Within PBEsol+DMFT, O3-LiMoO2 is found to have a largest lasting magnetic moment of any d shell in the paramagnetic regime of 0.136 Bohr magnetons, a max. instantaneous d moment of 1.622 Bohr magnetons and a quasiparticle mass renormalization of 1.157.